First-principles data

CrIrTe [Cmcm] was studied in PBEsol+DMFT, where its maximum long-time d-shell magnetic moment in the paramagnetic phase equals 0.241 μ_B, its maximum equal-time d-shell moment equals 2.007 μ_B and its effective mass enhancement equals 1.249.

IrRh5Ni3 [P31m] (on the lattice of Co5IrNi3) was studied in PBEsol+DMFT, where its maximum long-time d-shell magnetic moment in the paramagnetic phase equals 0.167 μ_B, its maximum equal-time d-shell moment equals 1.267 μ_B and its effective mass enhancement equals 1.367.

D019 WCo3 [P63/mmc] was studied in PBEsol+DMFT, where its maximum long-time d-shell magnetic moment in the paramagnetic phase equals 0.227 μ_B, its maximum equal-time d-shell moment equals 1.463 μ_B and its effective mass enhancement equals 1.516.

Within PBEsol+DMFT, Nb2MoCo [P4/mmm] (+3.6% [001] uniaxial strain, lateral dimensions fixed) is found to have a maximum long-time d-shell magnetic moment in the paramagnetic phase of 0.735 μ_B, a maximum equal-time d-shell moment of 1.744 μ_B and an effective mass enhancement of 1.733.

Within PBEsol+DMFT, BaRhCoP2 [I-4m2] is found to have a maximum long-time d-shell magnetic moment in the paramagnetic phase of 0.293 μ_B, a maximum equal-time d-shell moment of 1.434 μ_B and an effective mass enhancement of 1.270.

Within PBEsol+DMFT, HfTaV2Ge2 [P4mm] is found to have a maximum long-time d-shell magnetic moment in the paramagnetic phase of 0.100 μ_B, a maximum equal-time d-shell moment of 1.819 μ_B and an effective mass enhancement of 1.136.

MnAlSn [Pnma] was studied in PBEsol+DMFT, where its maximum long-time d-shell magnetic moment in the paramagnetic phase equals 0.522 μ_B and its maximum equal-time d-shell moment equals 1.964 μ_B.

aluminum vanadate [Cmcm] was studied in PBEsol+DMFT, where its maximum long-time d-shell magnetic moment in the paramagnetic phase equals 0.000 μ_B and its maximum equal-time d-shell moment equals 1.474 μ_B.

Within PBEsol+DMFT, CrFe4Ni [F-43m] is found to have a maximum long-time d-shell magnetic moment in the paramagnetic phase of 3.751 μ_B and a maximum equal-time d-shell moment of 3.967 μ_B.

Within PBEsol+DMFT, NaCaCoH6 [F-43m] is found to have a maximum long-time d-shell magnetic moment in the paramagnetic phase of 0.036 μ_B and a maximum equal-time d-shell moment of 1.181 μ_B.

Within PBEsol+DMFT, stannite-type CuMn2InSe4 is found to have a maximum long-time d-shell magnetic moment in the paramagnetic phase of 4.809 μ_B and a maximum equal-time d-shell moment of 4.829 μ_B.

Within PBEsol+DMFT, SrNiSnN [P4/nmm] is found to have a maximum long-time d-shell magnetic moment in the paramagnetic phase of 0.000 μ_B, a maximum equal-time d-shell moment of 0.612 μ_B and an effective mass enhancement of 1.011.

Within PBEsol+DMFT, Cr2MoRh9 [P-3m1] is found to have a maximum long-time d-shell magnetic moment in the paramagnetic phase of 2.241 μ_B and a maximum equal-time d-shell moment of 2.962 μ_B.

Sc3Ni2Zn [P4/mmm] was studied in PBEsol+DMFT, where its maximum long-time d-shell magnetic moment in the paramagnetic phase equals 0.068 μ_B, its maximum equal-time d-shell moment equals 1.011 μ_B and its effective mass enhancement equals 1.106.

MoTe3S8 [R-3m] was studied in PBEsol+DMFT, where its maximum long-time d-shell magnetic moment in the paramagnetic phase equals 1.230 μ_B, its maximum equal-time d-shell moment equals 2.122 μ_B and its effective mass enhancement equals 2.037.

CoPt [P4/nmm] (on the lattice of RuPt) was studied in PBEsol+DMFT, where its maximum long-time d-shell magnetic moment in the paramagnetic phase equals 1.585 μ_B, its maximum equal-time d-shell moment equals 1.911 μ_B and its effective mass enhancement equals 4.345.

ordered Hf0.5Zr0.5TiAs [I4mm] was studied in PBEsol+DMFT, where its maximum long-time d-shell magnetic moment in the paramagnetic phase equals 0.197 μ_B, its maximum equal-time d-shell moment equals 1.642 μ_B and its effective mass enhancement equals 1.191.

Within PBEsol+DMFT, ReFeNi [P3m1] (remark: not the ground state) is found to have a maximum long-time d-shell magnetic moment in the paramagnetic phase of 1.009 μ_B, a maximum equal-time d-shell moment of 2.101 μ_B and an effective mass enhancement of 1.946.

FeGa2Te4 [P-42m] (-1.2% uniaxial strain along [001]) was studied in PBEsol+DMFT (remark: not the ground state), where its maximum long-time d-shell magnetic moment in the paramagnetic phase equals 3.029 μ_B and its maximum equal-time d-shell moment equals 3.115 μ_B.

TiIrCoAl [F-43m] (pressure: 4 GPa) was studied in PBEsol+DMFT, where its maximum long-time d-shell magnetic moment in the paramagnetic phase equals 0.682 μ_B, its maximum equal-time d-shell moment equals 1.544 μ_B and its effective mass enhancement equals 2.131.

Within PBEsol+DMFT, BaTiP2S8 [P-3] (+1.5% biaxial strain in the (0001) plane) is found to have a maximum long-time d-shell magnetic moment in the paramagnetic phase of 0.022 μ_B and a maximum equal-time d-shell moment of 1.444 μ_B.

Within PBEsol+DMFT, HfMn3P2 [I4mm] is found to have a maximum long-time d-shell magnetic moment in the paramagnetic phase of 3.074 μ_B and a maximum equal-time d-shell moment of 3.338 μ_B.

Within PBEsol+DMFT, ScRhPtAu [Pmmm] is found to have a maximum long-time d-shell magnetic moment in the paramagnetic phase of 0.149 μ_B, a maximum equal-time d-shell moment of 1.188 μ_B and an effective mass enhancement of 1.123.

MnCoNi4 [Pmmm] was studied in PBEsol+DMFT, where its maximum long-time d-shell magnetic moment in the paramagnetic phase equals 3.343 μ_B and its maximum equal-time d-shell moment equals 3.549 μ_B.